At the DD-PBE0 on HSE06 geometries level, interstitial Ag in 4H-SiC (P63mc) (4H polytype, charge 0, spin 1/2, about Cs symmetry, nucleus: Ag with 5 C at 2.00 to 2.44 Å and 5 Si at 2.15 to 2.46 Å, part of the defect, 2.15 Å from the atom with the most spin) (remark: transition-metal guests' couplings missed their lab check; this charge is never the stable one) shows an isotropic ¹⁰⁷Ag hyperfine coupling a of 8.74 MHz and an axial ¹⁰⁷Ag hyperfine coupling b (A∥ = a + 2b) of -3.63 MHz.
At the PBEsol on HSE06 geometries level, Na on the Zn site complexed with Ag on the Zn site (NaZn–AgZn) in ZnO (charge -1, spin 1/2, about Cs symmetry, nucleus: Ag with 4 O at 2.02 to 2.26 Å, part of the defect and with the most spin) (remark: transition-metal guests' couplings missed their lab check; sensitive to the k-mesh; rough, as it's sensitive to the k-mesh; the orbital term is left out, and may be large) shows an isotropic ¹⁰⁷Ag hyperfine coupling a of -19.2 MHz and an axial ¹⁰⁷Ag hyperfine coupling b (A∥ = a + 2b) of -19.8 MHz.